Simulation summary

Q: What does r2SCAN meta-GGA give for monoclinic K2NbO4H (#8)?
A: The energy above the convex hull of competing phases is 6 meV atom⁻¹.